First-principles data

[DFT-r2SCAN] MgBe2Si2 (space group I4/mmm): magnetic moment = 0.00 Bohr magnetons per atom